{"formula": "otherwise clean (110)-oriented GaSb surface", "case": "reaction H* + H* → H2(g) (recombinative desorption) at two top atoms that face each other across a trough (Ga-H and Sb-H), 1.58 nm² cell", "xc": "transition-state theory on r2SCAN+rVV10", "remark": "this method missed its lab check on barriers", "log10 of k in 1/s for the activated step at a temperature of 400 °C": 8.6, "log10 of k in 1/s for the activated step at a temperature of 550 °C": 9.4, "log10 of k in 1/s for the activated step at a temperature of 700 °C": 9.9}
{"formula": "SiO2 on the polar faces of GaN", "case": "Ga atom (bonded to 3 N at 1.96 to 2.00 Å; 0.0 Å from the defect's centre; 0.7 Å into the GaN from the interface at the Ga face (0001) of GaN) at a Ga dangling bond (backed by three N) (charge 0; spin moment 1 μB; 0.7 Å into the GaN from the interface at the Ga face (0001) of GaN) in a stack", "xc": "r2SCAN ΔSCF on HSE06 geometries", "remark": "atoms' shifts narrowly missed their lab check; one small model of the interface; the mean of any spin-split line", "Ga 2p XPS peak shift towards higher binding energy from the mean peak position inside defect-free GaN [eV]": -0.47}
{"formula": "single-layer GaInSSe2 with the α-In2Se3 structure, layer sequence Se–Ga–S–In–Se from the bottom", "case": "the polar form is the one with its fourfold metal below, in the reversed form with its fourfold metal above, on the polar form's lattice", "xc": "r2SCAN+rVV10", "remark": "not checked against measurements", "VBM with respect to the top-side vacuum level (at 0.33 of the way from Γ to M) [eV]": -5.636, "Γ-valley conduction band edge Ec relative to the vacuum level on the upper side [eV]": -3.769}
{"formula": "InN (P63mc) with Se on 1.39% of the N sites (4.5×10²⁰ cm⁻³)", "case": "periodic array of neutral dopants, at the undoped r2SCAN lattice, no spin-orbit coupling", "xc": "r2SCAN", "remark": "not checked against measurements", "free electrons per dopant": 1}
{"formula": "Al1 P1", "sg": "F-43m", "case": "in shear on (111) along [-1-12], other stresses relaxed", "xc": "PBEsol", "remark": "not checked against measurements; in r2SCAN an instability sets in before the peak", "γ_eng at τ_peak [%]": 29.6}
{"formula": "slab model of the orthorhombic Pca21 Hf0.5Zr0.5O2 (001) surface (free-standing, 6 cation layers)", "case": "polar axis c, Hf and Zr in alternate planes, 1×2 cell, with 2 × (OH⁻ added on the positive face and H⁺ added on the negative face), doped with 2 In for Hf and 1 O vacancy per 53 Å² cell, dopants in the middle layers", "xc": "one-shot HSE06 on r2SCAN+rVV10 orbitals and geometries", "remark": "not checked against measurements; sensitive to the arrangement of H; the k-mesh can miss a band edge", "ionisation energy of the positively polarised face [eV]": 7.55, "ionization energy of the negative polar surface [eV]": 7.85, "Eea (positively polarised face) [eV]": 2.24, "EA (negative polar face) [eV]": 2.54, "computed E_gap (counting any surface states) [eV]": 5.31}
{"formula": "SrTiO3 in the cubic Pm-3m structure with 3.7% of the Ti atoms replaced by W (6.2×10²⁰ cm⁻³)", "case": "periodic array of neutral dopants, at the undoped r2SCAN lattice, no spin-orbit coupling", "xc": "TASK on r2SCAN geometries", "remark": "the same calculation in HSE06 missed its lab check", "computed change in the gap between the host-like VBM and CBM on doping [eV]": 0.037}
{"formula": "gaseous WO3", "case": "name: tungsten trioxide", "xc": "binary-encounter-Bethe (BEB) theory on G0W0 levels//ωB97X-D3(BJ)", "remark": "not checked against measurements", "12 eV total electron ionisation (EI) cross-section [Å²]": 0.0780, "15 eV total electron ionisation (EI) cross-section [Å²]": 0.923, "20 eV total electron ionisation (EI) cross-section [Å²]": 2.99, "30 eV total electron ionisation (EI) cross-section [Å²]": 5.78, "50 eV total electron ionisation (EI) cross-section [Å²]": 8.37, "70 eV total electron ionisation (EI) cross-section [Å²]": 9.24}
{"formula": "periclase (MgO)", "case": "nitrogen–sodium complex (NO–NaMg), charge 0, spin 1, about C2v symmetry, nucleus: Na with 5 O at 2.15 to 2.22 Å and 1 N at 2.24 Å, part of the defect, 2.24 Å from the atom with the most spin", "xc": "HSE06", "remark": "the isotropic part lacks core polarization", "principal component of the sodium-23 hyperfine interaction closest to zero [MHz]": -2.76, "principal ²³Na hyperfine coupling constant (intermediate in magnitude) [MHz]": -2.81, "A(²³Na) principal component of largest magnitude [MHz]": 11.2}
{"formula": "CH3F on Hf/N-terminated HfN(100)", "xc": "detailed balance with unit sticking on optB88-vdW//rev-vdW-DF2", "remark": "the same calculation in rev-vdW-DF2 missed its lab check on binding energies", "log10 k_des (s⁻¹) at 200 °C": 9.8, "log10 k_des (s⁻¹) at 300 °C": 10.6, "log10 k_des (s⁻¹) at 400 °C": 11.2}
{"formula": "α-GaN", "case": "palladium-for-gallium substitution (PdGa), charge +1, spin 1, about C3v symmetry, nucleus: N with 3 Ga at 1.94 to 1.98 Å and 1 Pd at 2.06 Å, 2.06 Å from the atom with the most spin, mean of 3 alike", "xc": "HSE06", "isotropic ¹⁴N hfcc [MHz]": 14.2, "¹⁴N dipolar HFCC A_dip (A∥ = A_iso + 2A_dip) [MHz]": 7.17, "quadrupolar coupling constant CQ for nitrogen-14 [MHz]": 1.95, "asymmetry parameter η": 0.16, "Voronoi spin population of the atom [electrons]": 0.337, "s-orbital spin population in the atom's PAW sphere [electrons]": 0.014}
{"formula": "alpha-Al2O3", "sg": "R-3c", "case": "iridium-for-aluminum substitution (IrAl), charge -3, spin 1/2, about C1 symmetry", "xc": "DD-PBE0 on HSE06 geometries", "remark": "this charge is never the stable one", "summed spin population Σρ(Al) [electrons]": 0.05, "summed spin population Σρ(Ir) [electrons]": 0.70, "summed spin population Σρ(O) [electrons]": 0.24}
{"formula": "BN", "sg": "F-43m", "case": "C on N's site next to C on N's site, in its lowest form at each charge", "xc": "r2SCAN", "remark": "not checked against measurements", "(0/-) acceptor level above the valence band [eV]": 1.12, "pressure coefficient of ε(0/-1) − EV [meV/GPa]": 2, "d[EC − ε(0/-1)]/dP [meV/GPa]": 1}
{"formula": "In vacancy near the interface of In0.5Ga0.5As strained in-plane to the InP(001) lattice", "case": "6.7 Å into the InP from interface 1, at a site bonded to 4 P", "xc": "HSE06", "remark": "one site in one model; one charge is only metastable; the defect moves or rebonds away from this site; this method missed its lab check", "energy of the +3/+1 transition level relative to the valence-band edge of In0.5Ga0.5As [eV]": -0.14, "(+3/+1) charge transition level below the CBM of In0.5Ga0.5As [eV]": 0.65, "energy of the +3/+1 transition level relative to the valence-band edge of InP [eV]": 0.33, "(+3/+1) charge transition level below the CBM of InP [eV]": 1.00, "energy of the +2/+1 transition level relative to the valence-band edge of In0.5Ga0.5As [eV]": -0.49, "(+2/+1) charge transition level below the CBM of In0.5Ga0.5As [eV]": 1.01}
{"formula": "amorphous InGaZnO4 with a surface OH density of 6.9 nm⁻²", "case": "band of the Si-O stretch of O bonded to Ga and Si (mixed with the Si-O stretch of OH bonded to Si; one mode per cell) at the reacting site after the step O-Si(SiCl3)Cl2* + H2O → O-Si(SiCl3)Cl(OH)* + HCl (earlier: Si2Cl6 binds at O-H and loses Cl as HCl; SiCl3 = trichlorosilyl), 1.2 nm² cell", "xc": "PBEsol", "remark": "not checked against measurements; one small patch, and a learned potential made the glass; another conformer than in r2SCAN+rVV10; the product may have lower forms", "per-cell infrared absorption intensity for light polarized normal to the surface [km/mol]": 61}
{"formula": "monoclinic ZrO2", "case": "nitrogen–titanium complex (NO–TiZr), charge +3, on the O site with 3 Zr at 2.05 to 2.16 Å, atom: N with 2 O at 1.44 to 1.46 Å, 1 Ti at 1.99 Å and 2 Zr at 2.49 to 2.84 Å, part of the defect", "xc": "r2SCAN", "QTAIM atomic charge of N in the ground state [e]": -0.18}